## ReWLu (space group Imma, No. 74)
isotropic Eliashberg theory in PBEsol results
superconducting transition temperature from isotropic Eliashberg theory: 0.0 K

## Li2SiSeS4 (space group Pnma, No. 62)
r²SCAN results
formation energy from the elements: -0.8 eV/atom

## InAcLa2 (space group P4/mmm, No. 123)
r²SCAN results
logarithmic average phonon frequency ω_log in r2SCAN: 6.2 meV
λ_L (clean limit, r2SCAN): 93 nm
ξ_clean (r²SCAN): 7 nm
superconducting gap variation over the Fermi surface (r2SCAN): 19 %
r2SCAN product λ⟨ω²⟩ of EPC constant and mean square phonon frequency: 116 meV²

## La3SbO6 (space group Cmc21, No. 36)
HSE06 results
magnetic moment: 0.0 μ_B/atom